DFT results

r2SCAN+rVV10//rev-vdW-DF2 run on AlH(CH2CHCH2)(ads) → Al(CH2CHCH2)(ads) + H(ads) on Al-terminated NiAl(100) (remark: the same calculation in rev-vdW-DF2 missed its lab check) finished: barrier height from the adsorbed reactant to the transition state = 0.47 eV